DFT results

Formula & Case & Functional & Remark & Result \\
\hline
initially bare α-quartz SiO2(0001), closed by siloxane bridges, after adsorbing 7.0 HCl per nm² & reaction HCl(g) → HCl(surface, split or whole), 1.44 nm² cell & HSE06//r2SCAN+rVV10 & not checked against measurements; a rebuilt layer, which a real surface needn't reach & mean energy of reaction for building up this coverage from zero -0.40 eV; mean reaction energy between 4.9 nm⁻² and this coverage -0.07 eV \\
hydroxylated β-Ga2O3(010) surface (initially 5.8 terminal OH nm⁻² and 5.8 bridging OH nm⁻²) at an adsorbed HF coverage of 0.7 nm⁻² & reaction HF(g) → HF(surface, split or whole), surface unit cell of 1.37 nm² & HSE06//r2SCAN+rVV10 & not checked against measurements & mean energy of reaction for building up this coverage from zero -1.13 eV \\
initially bare Al(100), after adsorbing 12.6 H per nm² & reaction 1/2 H2(g) → H(surface), 1.27 nm² cell & rev-vdW-DF2//r2SCAN+rVV10 & r2SCAN+rVV10 missed its lab check & mean energy of reaction for building up this coverage from zero 0.01 eV; mean reaction energy between 9.4 nm⁻² and this coverage -0.02 eV \\
4H-SiC(0001), with one H on each top Si atom, after adsorbing 6.1 O per nm² & reaction O(g) → O(surface), surface unit cell of 0.98 nm² & RPBE//r2SCAN+rVV10 & r2SCAN+rVV10 missed its lab check on metals; a rebuilt layer, which a real surface needn't reach; on the hexagonally stacked one of this polytype's two terraces; this coverage is unstable against its neighbours, or a lower structure was missed & mean energy of reaction for building up this coverage from zero -6.19 eV \\
anatase-phase TiO2(101) slab, bare at the start, after O → 2 Br replacement at 0.9 O sites per nm² & reaction O(surface) + 2 HBr(g) → 2 Br(surface) + H2O(g), surface unit cell of 1.16 nm² & RPBE//r2SCAN+rVV10 & not checked against measurements & mean energy of reaction for building up this coverage from zero -0.34 eV \\
initially bare bixbyite In2O3(111), after replacing 10.1 O per nm² by S & reaction O(surface) + 1/2 S2(g) → S(surface) + 1/2 O2(g), surface unit cell of 1.78 nm² & RPBE//r2SCAN+rVV10 & not checked against measurements; a rebuilt layer, which a real surface needn't reach & mean energy of reaction for building up this coverage from zero 1.05 eV \\
initially unpassivated copper (111) surface with hydrogen adsorbed to an areal density of 9.1 atoms/nm² & reaction 1/2 H2(g) → H(surface), surface unit cell of 0.66 nm² & RPBE//r2SCAN+rVV10 & r2SCAN+rVV10 missed its lab check & mean energy of reaction for building up this coverage from zero -0.07 eV; mean reaction energy between 6.1 nm⁻² and this coverage -0.06 eV \\
hydroxylated wurtzite ZnO(0001) (5.6 bridging OH/nm²) following adsorption of 5.5 HCl/nm² & reaction HCl(g) → HCl(surface, split or whole), surface unit cell of 1.08 nm² & HSE06//r2SCAN+rVV10 & not checked against measurements; a rebuilt layer, which a real surface needn't reach; the polar slab has an unscreened field & mean energy of reaction for building up this coverage from zero -1.77 eV; mean reaction energy between 3.7 nm⁻² and this coverage -1.36 eV \\
MoS2 monolayer with an O adatom density of 5.7 nm⁻² & reaction O(g) → O(surface), surface unit cell of 1.40 nm² & RPBE//r2SCAN+rVV10 & not checked against measurements; a rebuilt layer, which a real surface needn't reach & mean energy of reaction for building up this coverage from zero -3.65 eV \\
initially clean Ge(100)-p(2×2) with buckled dimers after adsorption of 12.5 F atoms per nm² & reaction F(g) → F(surface), surface unit cell of 1.28 nm² & rev-vdW-DF2//r2SCAN+rVV10 & r2SCAN+rVV10 missed its lab check on metals; a rebuilt layer, which a real surface needn't reach & mean energy of reaction for building up this coverage from zero -4.50 eV \\
Si(111), with one H on each top Si atom, after replacing 5.2 H per nm² by I & reaction H(surface) + HI(g) → I(surface) + H2(g), 1.15 nm² cell & HSE06//r2SCAN+rVV10 & r2SCAN+rVV10 missed its lab check on metals & mean energy of reaction for building up this coverage from zero -0.55 eV; mean reaction energy between 2.6 nm⁻² and this coverage -0.37 eV \\
amorphous Ta2O5 with OH (rearranged, 4.7 HF adsorbed per nm²) & reaction HF(g) → HF(surface, split or whole), surface unit cell of 1.27 nm² & r2SCAN+rVV10 & not checked against measurements; a rebuilt layer, which a real surface needn't reach; one patch of a glass that a learned potential made & mean energy of reaction for building up this coverage from zero -1.28 eV; mean reaction energy between 3.1 nm⁻² and this coverage -0.96 eV \\
Mo(110) precovered with 0.5 ML O in threefold hollow sites (2×1), with 14.3 Cl/nm² then adsorbed & reaction 1/2 Cl2(g) → Cl(surface), surface unit cell of 1.12 nm² & r2SCAN+rVV10 & this method missed its lab check; a rebuilt layer, which a real surface needn't reach & mean energy of reaction for building up this coverage from zero -1.61 eV; mean reaction energy between 10.7 nm⁻² and this coverage -1.20 eV \\
restructured clean β-Si3N4(0001) after N-to-Cl exchange of 0.7 N nm⁻² at 3 Cl per N removed & reaction N(surface) + 3/2 Cl2(g) → 3 Cl(surface) + 1/2 N2(g), surface unit cell of 1.50 nm² & HSE06//r2SCAN+rVV10 & not checked against measurements; a rebuilt layer, which a real surface needn't reach; its edge-sharing tetrahedra may be unusually reactive & mean energy of reaction for building up this coverage from zero -8.07 eV \\
initially clean monoclinic ZrO2(-111) with 1.5 O per nm² each replaced by 2 Cl & reaction O(surface) + Cl2(g) → 2 Cl(surface) + 1/2 O2(g), surface unit cell of 1.33 nm² & r2SCAN+rVV10 & not checked against measurements & mean energy of reaction for building up this coverage from zero -1.78 eV \\
Si0.5Ge0.5(100)-(2×1), with one Cl on each dimer atom, after adsorbing 0.8 O per nm² & reaction O(g) → O(surface), 1.23 nm² cell & HSE06//r2SCAN+rVV10 & r2SCAN+rVV10 missed its lab check on metals; a rebuilt layer, which a real surface needn't reach; one random arrangement of the alloy & mean energy of reaction for building up this coverage from zero -6.19 eV \\
otherwise bare NiSi(010) slab (Pnma, with b the smallest lattice parameter) carrying 3.5 Br adatoms per nm² & reaction HBr(g) → Br(surface) + 1/2 H2(g), surface unit cell of 1.13 nm² & rev-vdW-DF2//r2SCAN+rVV10 & not checked against measurements; a rebuilt layer, which a real surface needn't reach; the starting surface has a lower form & mean energy of reaction for building up this coverage from zero -1.42 eV \\
AlN(10-10), with one OH on each top Al and one H on each top N, after replacing 1.1 OH per nm² by Cl & reaction OH(surface) + HCl(g) → Cl(surface) + H2O(g), 0.93 nm² cell & RPBE//r2SCAN+rVV10 & not checked against measurements; the starting surface has a lower form & mean energy of reaction for building up this coverage from zero -0.12 eV \\
initially bare CoSi2(111), ending in a Si-Co-Si trilayer, after adsorbing 3.6 F per nm² & reaction 1/2 F2(g) → F(surface), surface unit cell of 1.10 nm² & RPBE//r2SCAN+rVV10 & not checked against measurements & mean energy of reaction for building up this coverage from zero -3.52 eV; mean reaction energy between 0.9 nm⁻² and this coverage -3.54 eV \\
RuAl(110) slab, initially bare, with F surface coverage of 23.9 atoms per square nanometre & reaction 1/2 F2(g) → F(surface), surface unit cell of 1.00 nm² & r2SCAN+rVV10 & this method missed its lab check; a rebuilt layer, which a real surface needn't reach; r2SCAN+rVV10's magnetism here may be an artefact & mean energy of reaction for building up this coverage from zero -4.25 eV; mean reaction energy between 16.0 nm⁻² and this coverage -4.20 eV \\
rearranged form of bare monoclinic HfO2(001), after replacing 2.8 O per nm² by 2 Cl each & reaction O(surface) + 2 HCl(g) → 2 Cl(surface) + H2O(g), 1.05 nm² cell & RPBE//r2SCAN+rVV10 & not checked against measurements; a rebuilt layer, which a real surface needn't reach & mean energy of reaction for building up this coverage from zero -1.08 eV; mean reaction energy between 0.9 nm⁻² and this coverage -0.58 eV \\
rearranged configuration of the OH-covered amorphous Al2O3 surface after exchange of 5.4 OH groups per nm² for Br & reaction OH(surface) + 1/2 Br2(g) → Br(surface) + 1/2 O2(g) + 1/2 H2(g), surface unit cell of 1.11 nm² & r2SCAN+rVV10 & not checked against measurements; a rebuilt layer, which a real surface needn't reach; one patch of a glass that a learned potential made & mean energy of reaction for building up this coverage from zero 2.02 eV \\
NiAl(110) slab, initially bare, with N surface coverage of 13.0 atoms per square nanometre & reaction NH3(g) → N(surface) + 3/2 H2(g), surface unit cell of 0.92 nm² & r2SCAN+rVV10 & this method missed its lab check; a rebuilt layer, which a real surface needn't reach & mean energy of reaction for building up this coverage from zero 0.35 eV \\
initially unpassivated nickel (100) surface with hydrogen adsorbed to an areal density of 25.0 atoms/nm² & reaction H(g) → H(surface), surface unit cell of 0.96 nm² & RPBE//r2SCAN+rVV10 & r2SCAN+rVV10 missed its lab check; a rebuilt layer, which a real surface needn't reach; its electronic state is in doubt & mean energy of reaction for building up this coverage from zero -2.48 eV \\